Simulation summary

[r2SCAN+rVV10] Al4InP2Sb3 in Imm2, -0.75% uniaxial strain along [001]: computed E_g = 1.00 eV
[hybrid DFT (HSE06)] MgAu2Ga in Fm-3m, on the lattice of MgAu2Al (remark: doubtful): mean magnitude of the group velocity on the Fermi surface = 14.50 10⁵ m/s